| Formula | System | Functional | Remark | Result |
|---|---|---|---|---|
| initially bare monoclinic HfO2(-111), after replacing 1.5 O per nm² by 2 Cl each | 1.31 nm² cell | r2SCAN+rVV10 | - | highest occupied state of the slab relative to the vacuum level -7.39 eV; LUMO level of the slab relative to vacuum -2.98 eV |
| reaction SiH₂Cl₂(a) → SiH₂Cl(a) + Cl(a) on IrSi(011), Si termination, b < a < c axis convention | - | optB88-vdW//rev-vdW-DF2 | the same calculation in rev-vdW-DF2 missed its lab check; no saddle was found on the path; further bonds break past the saddle | peak energy of the proposed reaction pathway with respect to the adsorbed reactant 0.01 eV; top of the proposed energy profile, with the gas-phase reactant as the zero of energy -0.48 eV |
| pristine Si(100) in the p(2×2) buckled-dimer reconstruction after an uptake of 0.8 HBr nm⁻² | recoil ejection of Br from the surface, 4.988 eV Br recoil perpendicular to and away from the surface, outermost site, 1 Br–Si surface bond, cell area 1.18 nm², 0 K, one run | r2SCAN molecular dynamics | - | peak restoring force on Br 2.24 eV/Å; outward normal displacement of Br at peak force 0.75 Å; off-normal flight angle at the point of Br escape 19 deg; in-plane Ek of the Br recoil as it escapes the surface 0.08 eV; lattice kinetic energy as the departing Br atom clears the slab 0.23 eV; displacement of the most displaced slab atom as the bromine atom clears the surface 0.49 Å |
| amorphous SiO2 with 4.1 OH per nm², carrying the product of O-H* + Ru(C6H6)(chd) → O-Ru(C6H6)(chd·H)* | reaction Ru(C6H6)(chd·H)* + H2 → RuH(C6H6)(chd·H)* + H* (with that H on an atom that held the fragment, and then RuC12H16 leaves to the gas), 10 Pa gas pressure, 1.45 nm² cell | transition-state theory on optB88-vdW//r2SCAN+rVV10 | not checked against measurements; a lower path may exist; an upper limit; one patch of a glass that a learned potential made; the precursor's own reaction is doubtful; the reference surface relaxed to a lower form; the slab has a lower form; with estimated vibrations | log10 of the site-normalized net reaction rate in s⁻¹ at 150 °C, with competing channels neglected -9.4; log10 of the site-normalized net reaction rate in s⁻¹ at 250 °C, with competing channels neglected -6.0; log10 of the site-normalized net reaction rate in s⁻¹ at 350 °C, with competing channels neglected -3.7; log10 of the site-normalized net reaction rate in s⁻¹ at 450 °C, with competing channels neglected -2.1 |
| reaction cyclo[CH(Si)CHCHCHCH]* → (Cp)* + Si* on Si-terminated PtSi(011) (axes b < a < c) | - | harmonic transition-state theory on RPBE//rev-vdW-DF2 | - | log10 of the forward rate constant in s⁻¹ at 200 °C 6.9; log10 of the forward rate constant in s⁻¹ at 300 °C 8.1; log10 of the forward rate constant in s⁻¹ at 400 °C 9.0; log10 of the site-normalized backward rate constant in s⁻¹ at unit coverages, 300 °C 9.6 |
| an intermediate of the gas-phase ligand exchange MoO2F2 + AlH3 → MoH(O)2F + AlH2F | singlet, whose only reacting bonds are the old Mo-F and the new Mo-H, off the path | PBE0-D3(BJ)//ωB97X-D3(BJ) | not checked against measurements | enthalpy relative to the separated reactants at 298 K -110.5 kJ mol⁻¹ |
| gaseous SiMe2(NC4H8) | name: dimethyl(pyrrolidino)silicon | ωB97X-D3(BJ) | - | net Hirshfeld charge on the Si atom 0.26 e; net charge on each methyl ligand from Hirshfeld population analysis -0.09 e; Hirshfeld charge on the pyrrolidino ligand -0.08 e; unpaired spin population on silicon from Hirshfeld analysis 0.68; Hirshfeld spin population of each methyl group bound to the central atom 0.08; Hirshfeld spin population on the pyrrolidino ligand 0.15 |
| Sn substituting for Al at the Σ5 (310)[001] symmetric tilt grain boundary in θ-CuAl2 | one solute atom per 0.91 nm² | DFT-PBEsol | not checked against measurements | free-surface minus interface segregation energy per solute atom (Rice-Wang, negative = embrittling), with the solute at its as-cleaved surface site -0.43 eV |
| Pmmn Cu3Al(100) under a thin melt-quenched TiN layer | layer of 43 atoms per nm², mean of 2 samples, 92 Å² surface cell, with the a axis shorter than b | DFT (r2SCAN) | a learned potential made the layer | average interfacial Al-N bond length (added atoms to substrate) 2.03 Å; average interfacial Al-Ti bond length (added atoms to substrate) 2.98 Å; average interfacial Cu-N bond length (added atoms to substrate) 2.19 Å; average interfacial Cu-Ti bond length (added atoms to substrate) 2.85 Å |
| aqueous conversion of [CaF(OH)(H2O)6] (distorted square antiprismatic, singlet) to [CaF(OH)(H2O)4] (octahedral, singlet) | reaction balanced with liquid water | ωB97M-V/SMD//B3LYP-D4 with no outer waters | not checked against measurements | standard Gibbs energy change at 25 °C -13.3 kJ mol⁻¹ |
| hydroxylated ZrO₂(-111) in the monoclinic phase, with 4.5 bridging OH/nm² | bis(ethylcyclopentadienyl)ruthenium adsorbed on a full inhibitor layer of (dimethylamino)trimethylsilane (bound by SiMe3(NMe2) + H* → SiC3H9* + C2H7N; 3.0 per nm²), in-plane cell area 1.33 nm² | HSE06-D3(BJ)//r2SCAN+rVV10 | not checked against measurements | adsorption energy of the intact molecule, negative when bound -0.66 eV |
| wurtzite AlN co-doped with Ca (16.7% of cation sites) and Ta (8.33% of cation sites) | unstressed, disorder represented by a single Al₃₆Ca₈Ta₄N₄₈ quasirandom cell | DFT-PBEsol | - | longitudinal wave velocity along the c axis at constant electric displacement 8.05 km s⁻¹ |
| gas-phase dissociative ionization e⁻ + TeHEt → TeH⁺ + C2H5 + 2 e⁻ | - | r2SCAN-D4//ωB97X-D3(BJ) | not checked against measurements | 0 K thermochemical threshold energy 10.99 eV |
| GaN | S-vacancy pair (S_N–Va_Ga), charge -2, atom: Ga with 3 N at 1.92 to 1.94 Å and 1 S at 2.25 Å, 2.3 Å from the defect | PBEsol ΔSCF on r2SCAN geometries | such values missed their lab check, which had only other elements | ΔBE(Ga 2p) vs. defect-free bulk -0.49 eV |
| gas-phase reaction InMe2(dmp) + NH3 → InMe(NH2)(dmp) + CH4 | dmp: 3-dimethylaminopropyl | PBE0-D3(BJ) | - | magnitude of the imaginary frequency at the transition state 1406 cm-1; d(N-H) of the breaking bond in the transition state 1.266 Å; d(In-C) of the breaking bond in the transition state 2.567 Å; length of the incipient C-H bond at the first-order saddle point 1.473 Å; length of the incipient In-N bond at the first-order saddle point 2.236 Å |
| isolated system of one neutral zirconium atom and one neutral tellurium atom | b = 0 trajectory on the lowest electronic state found, as a function of relative translational energy | scalar-relativistic ωB97M-V | not checked against measurements | r_min(E = 1 eV) 1.997 Å; r_min(E = 3 eV) 1.928 Å; r_min(E = 10 eV) 1.775 Å; r_min(E = 30 eV) 1.551 Å; r_min(E = 100 eV) 1.240 Å; r_min(E = 300 eV) 0.958 Å |
| the gas-phase dissociation GaMeBr → GaBr + CH3 | - | PBE0-D3(BJ)//ωB97X-D3(BJ) | not checked against measurements | bond strength (BDE, 0 K) 0.92 eV |
| amorphous In-Ga-Zn oxide (In:Ga:Zn = 5:1:3) | O atom (bonded to 1 In, 1 Ga and 1 Zn at 1.96 to 2.04 Å), defect-free, quenched sample 3 | LAK on r2SCAN geometries | such values missed their lab check; a learned potential made the glass | nuclear quadrupole coupling constant C_Q of ¹⁷O 4.46 MHz |
| isolated system of one neutral hydrogen atom and one neutral neon atom | lowest unrestricted SCF solution located | scalar-relativistic r2SCAN | - | net unpaired electron count at an internuclear distance of 1.2 Å 1; net unpaired electron count at an internuclear distance of 1.3 Å 1; net unpaired electron count at an internuclear distance of 1.4 Å 1; net unpaired electron count at an internuclear distance of 1.5 Å 1; net unpaired electron count at an internuclear distance of 1.6 Å 1; net unpaired electron count at an internuclear distance of 1.8 Å 1 |
| H/Ru(0001) (1 ML, fcc hollow) | O atom (bonded to O, and to Ru of the surface) of intact adsorbed O2, coverage 0.99 × 10¹⁴ cm⁻² | RPBE ΔSCF on r2SCAN+rVV10 geometries | not checked against measurements; at best metastable, as a reacted form is lower; a bond of the surface opens | ΔEB(O 1s) relative to O bound to 2 H in H₂O(g), with the adsorbate-free work function φ added to the Fermi-referenced EB -4.59 eV |
| bcc Mo Σ13 (431)[-111] symmetric tilt grain boundary containing H | 1 solute atom per 1.01 nm² | DFT-PBEsol | only its sign in r2SCAN was checked against measurements | free-surface minus interface segregation energy per solute atom (Rice-Wang, negative = embrittling), with the solute at its as-cleaved surface site -0.57 eV |
| Pca2₁ ZrO₂ with 3.12% Ca on cation sites, compensated by vacancies on 1.56% of O sites | εxx = εyy = +1% referred to the polar phase's (001) plane, this phase's own lowest-energy orientation, one SQS realization, Zr₃₁CaO₆₃ | HSE06 on r2SCAN+rVV10 geometries | not checked against measurements | theoretical bandgap (counting any defect levels) 5.04 eV |
| Ru lattice-matched in-plane to an Ag(110) substrate | - | RPBE | the same calculation in r2SCAN+rVV10 missed its lab check on wetting; a layer relaxed to another structure in this method | ΔE per atom for adding monolayer 2 from unstrained bulk metal 0.18 eV |
| an isolated pair of neutral Mn and Kr atoms | lowest electronic state found, relative to the separate atoms | scalar-relativistic MP2 | not checked against measurements | E_int at R = 0.8 Å 305.0 eV; E_int at R = 0.9 Å 186.2 eV; E_int at R = 1 Å 118.3 eV; E_int at R = 1.1 Å 77.03 eV; E_int at R = 1.2 Å 50.70 eV; E_int at R = 1.3 Å 33.98 eV |
| anatase TiO2 with 4 Ga for Ti and 4 Sb for Ti in 8 formula units | lowest arrangement found, stress-free, space group P2/c | r2SCAN+rVV10 | not checked against measurements | smallest of the lattice parameters a, b and c 3.881 Å; intermediate unit-cell length 3.881 Å; length of the longest unit-cell vector 9.567 Å; cell volume divided by the number of formula units 36.02 Å^3; largest displacement magnitude u_max from ideal positions 0.08 Å |
| Ge–O bond rupture in GeH₃-OH on reaction with HCl in aqueous medium | microsolvated by 3 additional H2O, c(preassociated etchant) = 1 mol/L, associative path | LC-ωPBE-D3(BJ)/SMD//B3LYP-D4 | this method missed its lab check; the change with temperature is unreliable | log10 k (Eyring, per bond, k in s⁻¹, 80 °C, 1 M preassociated etchant) 7.7 |
| amorphous Al₂O₃ with 7.2 OH per 100 Å² of surface | reaction Ta(NMe2)5 → Ta(NMe2)4* + NMe2* (Ta(NMe2)5 = pentakis(dimethylamido)tantalum), 10 Pa gas pressure, 1.11 nm² cell | transition-state theory on r2SCAN+rVV10 | this method missed its lab check on sticking probabilities; a higher saddle may lie on the way; a lower path may exist; crowded by its periodic images; includes a rearrangement of the surface; one patch of a glass that a learned potential made; other bonds change too; the slab has a lower form; with estimated vibrations | log10 of the site-normalized net reaction rate in s⁻¹ at 150 °C, with competing channels neglected -19.2; log10 of the site-normalized net reaction rate in s⁻¹ at 250 °C, with competing channels neglected -15.9; log10 of the site-normalized net reaction rate in s⁻¹ at 350 °C, with competing channels neglected -13.8; log10 of the site-normalized net reaction rate in s⁻¹ at 450 °C, with competing channels neglected -12.3 |
| MgSiO₃ (amorphous) | reaction Si-O + NH3 → Si-NH2 + H-O of one molecule with one Si-O bond, one representative site, d(Si–O) = 1.63 Å, ∠Si–O–Si = 125°, attacked Si bound to 4 O, leaving O to 2 Si | transition-state theory on r2SCAN+rVV10 | not checked against measurements; a learned potential made the glass; other bonds change too; the search is unsure in glasses with a metal; rough, as the saddle's unstable mode wasn't resolved; no tunnelling or back reaction | log10 of the rate in s⁻¹, normalized per bond, at the equilibrium gas loading for 1 bar and 400 °C -16.6; log10 of the rate in s⁻¹, normalized per bond, at the equilibrium gas loading for 1 bar and 900 °C -7.4 |
| self-trapped holes (a peroxide at charge +2) in amorphous In-Zn oxide (In:Zn = 5:1) | on atoms within a few Å of an O site at the top of the valence band, originally bonded to Zn at 1.94 Å, In at 2.08 Å, In at 2.11 Å, Zn at 2.18 Å, Fermi level at the conduction band minimum, against the perfect film | hybrid DFT (HSE06) | a learned potential made the glass; not checked against measurements, and a related check on crystals missed; one site in one model | defect formation energy E^f[X^q] for q = +2 1.88 eV |
| clean C54-TiSi₂(001) | Cl atom (bonded to Ti and Si of the surface) of reacted Si2Cl6 (split into Cl2Si2 (on Si and Ti), 3 × Cl (on Ti) and Cl (on Si and Ti)), coverage 0.64 × 10¹⁴ cm⁻² | PBEsol ΔSCF on r2SCAN+rVV10 geometries | not checked against measurements; the thin slab distorts; the surface is metastable, as it has a lower form; other products may be lower | Cl 2p3/2 XPS chemical shift referenced to Cl bonded to Si in the free Si₂Cl₆ molecule after addition of the adsorbate-free surface's work function -4.17 eV |
| gas-phase DEA reaction MoOCl₂ + e⁻ → MoOCl + Cl⁻ | - | r2SCAN-D4//ωB97X-D3(BJ) | not checked against measurements | 0 K thermochemical threshold energy 0.88 eV |
| interstitial H at the coincidence interface of B20 CoSi(001) with Ta-terminated WC-type TaN(0001) | one impurity atom per 1.54 nm², near-coincidence match of 8:21 surface cells, in-plane rotation 0°, misfit accommodated by straining TaN -0.5% and -1.5% | DFT-PBEsol | the same calculation in r2SCAN missed its lab check; an idealized interface, with no sites tried inside the TaN; the interface was relaxed in a higher electronic state; the conductor would break within itself first | Rice-Wang change in work of separation per solute atom, solute on the CoSi fracture surface (negative if embrittling) -0.18 eV |